DFT results

| Formula | Symmetry | System | Functional | Remark | Formation energy [eV] |
|---|---|---|---|---|---|
| Y4Zn3Al | Pmmm | neutral Al vacancy, 32-atom cell, from the pure elements | SG4 | doubtful: it includes the strain energy of another functional's geometry | 1.7 |
| Mn4Co8GaSi3 | R-3m | neutral Co vacancy (site 4 of 4), 48-atom cell, from the pure elements | r²SCAN | - | 1.7 |